SnCu₂TlCl₈ in P-1 | r2SCAN+rVV10 | mean electron mass: 14.00 electron masses
Ag₅YS₄ in Immm | DFT (r2SCAN) | mean electron mass: 0.19 electron masses